Calculated properties

hydroxylated monoclinic HfO2(001), with 7.6 bridging OH per nm², then modified (OH replaced by Cl: 5.7 per nm²), recoil ejection of HfCl from the surface, 13.77 eV outward normal kick, whole HfCl moiety with shared ligands, anchored by 4 Hf-O, 1 Hf-Cl and 1 Cl-Hf bonds, Hf 2.52 Å below the highest atom, 1.06 nm² cell, 0 K, 1 trajectory | r²SCAN molecular dynamics (remark: may be off, as the trajectory didn't conserve energy well) | polar angle of the HfCl₂O flight direction upon escape from the surface: 20 degrees | in-plane COM kinetic energy of the outgoing HfCl₂O as it escapes the surface: 0.03 eV | internal kinetic energy E_kin,int of HfCl₂O on clearing the surface: 0.37 eV | slab KE as the HfCl₂O fragment clears the surface: 3.01 eV | Δr_max of the slab atoms as the ejected HfCl₂O comes clear: 4.14 Å
HF-modified (5.2 nm⁻²) reconstructed a-InGaZnO₄ surface with OH, recoil ejection of ZnF from the surface, 10.98 eV outward normal kick, whole ZnF moiety with shared ligands, anchored by 3 Zn-O, 1 Zn-F and 1 F-Zn bonds, Zn 3.80 Å below the highest atom, 1.16 nm² cell, 0 K, 1 trajectory | r²SCAN molecular dynamics (remark: may be off, as the trajectory didn't conserve energy well; a learned potential made the glass) | polar angle of the ZnF₂(OH₂) flight direction upon escape from the surface: 50 degrees | in-plane COM kinetic energy of the outgoing ZnF₂(OH₂) as it escapes the surface: 0.43 eV | internal kinetic energy E_kin,int of ZnF₂(OH₂) on clearing the surface: 1.02 eV | slab KE as the ZnF₂(OH₂) fragment clears the surface: 2.33 eV | Δr_max of the slab atoms as the ejected ZnF₂(OH₂) comes clear: 3.99 Å
initially bare Si(100), with buckled dimers (p(2×2)), then modified (added Br: 8.5 per nm²), recoil ejection of Br from the surface, kick along the outward normal to the Br atom, which has 1 Br-Si bond to the surface and is outermost, 1.18 nm² cell at 0 K, one trajectory after a recoil of 3.668 eV | r²SCAN molecular dynamics | polar angle of the Br₃Si flight direction upon escape from the surface: 16 degrees | in-plane COM kinetic energy of the outgoing Br₃Si as it escapes the surface: 0.03 eV | internal kinetic energy E_kin,int of Br₃Si on clearing the surface: 0.40 eV | slab KE as the Br₃Si fragment clears the surface: 0.32 eV | Δr_max of the slab atoms as the ejected Br₃Si comes clear: 1.45 Å
H/W(110) at a coverage of 10.6 atoms/nm², recoil ejection of WH from the surface, WH kicked as a unit along the outward surface normal, shared ligands included, bound by 10 W-W, 2 W-H and 2 H-W bonds, W 1.06 Å below the topmost atom, 0.85 nm² supercell, T = 0 K, one 11.46 eV recoil trajectory | r²SCAN molecular dynamics | polar emission angle as the W comes clear of the surface: 28 degrees | lateral kinetic energy of the W atom as it clears the surface: 0.16 eV | lattice kinetic energy as the departing W atom clears the slab: 0.69 eV | maximum atomic displacement in the slab as the W atom clears the surface: 0.37 Å